{"formula": "Mg₂Pt₃Al", "sg": "P3̄m1", "xc": "r2SCAN meta-GGA", "reflectance (450 nm) [%]": 59, "reflectance (550 nm) [%]": 55, "reflectance (633 nm) [%]": 63, "reflectance (650 nm) [%]": 65}
{"formula": "Au2InBi", "sg": "Pm", "xc": "r2SCAN meta-GGA", "reflectance (450 nm) [%]": 74, "reflectance (550 nm) [%]": 77, "reflectance (633 nm) [%]": 79, "reflectance (650 nm) [%]": 79}